| formula | symmetry | theory | result |
|---|---|---|---|
| lanthanum cobalt nitride (La4CoN) | C2/m | r²SCAN+rVV10 | out-of-plane distance between a layer's outermost nuclei 2.89 Å; bulk interlayer spacing 6.47 Å; shortest interlayer contact 4.15 Å |
| As3SeI7 | Cm | r²SCAN+rVV10 | out-of-plane distance between a layer's outermost nuclei 3.52 Å; bulk interlayer spacing 6.71 Å; shortest interlayer contact 3.94 Å |
| Zr2SbSe6 | C2/m | r²SCAN+rVV10 | out-of-plane distance between a layer's outermost nuclei 3.19 Å; monolayer strain on release from the crystal 0.0 %; bulk interlayer spacing 6.30 Å; shortest interlayer contact 3.63 Å |
| CaNi intermetallic | P63/mmc | r²SCAN+rVV10 | out-of-plane distance between a layer's outermost nuclei 3.59 Å; monolayer strain on release from the crystal 1.8 %; bulk interlayer spacing 7.32 Å; shortest interlayer contact 4.20 Å |
| LuH2Br | R-3m | r²SCAN+rVV10 | out-of-plane distance between a layer's outermost nuclei 6.91 Å; monolayer strain on release from the crystal 0.0 %; bulk interlayer spacing 10.15 Å; shortest interlayer contact 3.86 Å |
| magnesium aluminum carbide (MgAlC) | R-3m | r²SCAN+rVV10 | out-of-plane distance between a layer's outermost nuclei 5.87 Å; monolayer strain on release from the crystal -0.2 %; bulk interlayer spacing 8.40 Å; shortest interlayer contact 3.21 Å |
| Li(NH3)I | Cmc21 | r²SCAN+rVV10 | out-of-plane distance between a layer's outermost nuclei 6.25 Å; bulk interlayer spacing 7.10 Å; shortest interlayer contact 2.85 Å |
| YVS4 | P-1 | r²SCAN+rVV10 | out-of-plane distance between a layer's outermost nuclei 5.18 Å; bulk interlayer spacing 6.78 Å; shortest interlayer contact 3.44 Å |
| YVSe2S2 | P-1 | r²SCAN+rVV10 | out-of-plane distance between a layer's outermost nuclei 5.46 Å; bulk interlayer spacing 7.02 Å; shortest interlayer contact 3.59 Å |
| LaHIBr | R3m | r²SCAN+rVV10 | out-of-plane distance between a layer's outermost nuclei 4.13 Å; monolayer strain on release from the crystal 0.0 %; bulk interlayer spacing 7.39 Å; shortest interlayer contact 4.06 Å |
| As2O3 | C2 | r²SCAN+rVV10 | out-of-plane distance between a layer's outermost nuclei 1.63 Å; bulk interlayer spacing 4.40 Å; shortest interlayer contact 3.07 Å |
| yttrium copper manganese telluride (YCuMnTe3) | Cmcm | r²SCAN+rVV10 | out-of-plane distance between a layer's outermost nuclei 4.31 Å; monolayer strain on release from the crystal 0.0 %; bulk interlayer spacing 7.25 Å; shortest interlayer contact 3.99 Å |
| PdV2Se4S2 | C2/m | r²SCAN+rVV10 | out-of-plane distance between a layer's outermost nuclei 3.39 Å; bulk interlayer spacing 5.95 Å; shortest interlayer contact 3.54 Å |
| zirconium niobium sulfide (Zr2NbS6) | C2/m | r²SCAN+rVV10 | out-of-plane distance between a layer's outermost nuclei 2.98 Å; monolayer strain on release from the crystal 0.0 %; bulk interlayer spacing 5.88 Å; shortest interlayer contact 3.53 Å |
| AmAt3 | R-3 | r²SCAN+rVV10 | out-of-plane distance between a layer's outermost nuclei 3.89 Å; monolayer strain on release from the crystal -0.2 %; bulk interlayer spacing 7.23 Å; shortest interlayer contact 4.25 Å |
| Sn2SeS | P21/m | r²SCAN+rVV10 | out-of-plane distance between a layer's outermost nuclei 2.94 Å; bulk interlayer spacing 5.65 Å; shortest interlayer contact 3.29 Å |
| vanadium sulfide (VS3) | P21/m | r²SCAN+rVV10 | out-of-plane distance between a layer's outermost nuclei 5.64 Å; bulk interlayer spacing 8.77 Å; shortest interlayer contact 3.68 Å |
| sodium amidoborane | Pbca | r²SCAN+rVV10 | out-of-plane distance between a layer's outermost nuclei 6.62 Å; bulk interlayer spacing 7.07 Å; shortest interlayer contact 2.19 Å |
| Ca2LaCu2Ge2 | R-3m | r²SCAN+rVV10 | out-of-plane distance between a layer's outermost nuclei 7.63 Å; monolayer strain on release from the crystal 1.0 %; bulk interlayer spacing 11.46 Å; shortest interlayer contact 4.31 Å |
| Nb3Br7Cl | P3m1 | r²SCAN+rVV10 | out-of-plane distance between a layer's outermost nuclei 3.59 Å; monolayer strain on release from the crystal 0.0 %; bulk interlayer spacing 6.48 Å; shortest interlayer contact 3.56 Å |
| TiGeTe4 | Cmc21 | r²SCAN+rVV10 | out-of-plane distance between a layer's outermost nuclei 7.16 Å; bulk interlayer spacing 8.00 Å; shortest interlayer contact 3.68 Å |
| zinc telluride | R-3m | r²SCAN+rVV10 | out-of-plane distance between a layer's outermost nuclei 3.73 Å; monolayer strain on release from the crystal -0.2 %; bulk interlayer spacing 7.05 Å; shortest interlayer contact 4.14 Å |
| NbPt2Se3 | P21/m | r²SCAN+rVV10 | out-of-plane distance between a layer's outermost nuclei 4.55 Å; bulk interlayer spacing 6.93 Å; shortest interlayer contact 3.27 Å |
| Cu2Sb2Se5 | C2/m | r²SCAN+rVV10 | out-of-plane distance between a layer's outermost nuclei 6.01 Å; bulk interlayer spacing 8.66 Å; shortest interlayer contact 3.47 Å |